DFT results

Formula, System, Method, Remark, Transition level above valence band of 4H-SiC (+1/0) [eV]
a regular C-C bond near the interface of SiO2 on the polar faces of 4H-SiC (model 4), "1.1 Å into the 4H-SiC from interface 1, the Si face, (0001), of 4H-SiC against SiO2", HISS, one site in one model; one charge is only metastable; the defect moves or rebonds away from this site; the same calculation in HSE06 missed its lab check, -0.63